With r2SCAN+rVV10//rev-vdW-DF2, we obtain for MoBr3 adsorbed on the Mo (111) facet (remark: the same calculation in rev-vdW-DF2 missed its lab check on binding energies; some starts fell apart, so it may be short-lived) a ΔG_ads (harmonic approximation, 200 °C, 10 Pa) of -6.28 eV, a ΔG_ads (harmonic approximation, 300 °C, 10 Pa) of -5.98 eV and a ΔG_ads (harmonic approximation, 400 °C, 10 Pa) of -5.70 eV.